- BaRh2GaAs [I4mm], Pb substituting for As, 1 in 5: r2SCAN near-Fermi-level density of states (DOS, window half-width ≈ 0.4 eV) 0.328 states/eV per atom
- tetragonal TiTaSb(001) slab [I4/mmm], d_slab = 14.3 Å: r2SCAN near-Fermi-level density of states (DOS, window half-width ≈ 0.2 eV) 0.711 states/eV per atom
- GeSiO4 [I41md], neutral O vacancy (next to 2 Ge and 1 Si), 48-atom cell, from the pure elements: HSE06 (remark: doubtful: it includes the strain energy of another functional's geometry) defect formation energy 5.26 eV
- monoclinic HfTa2WC4 [P2/m]: PBEsol ΔH_f -0.59 eV per atom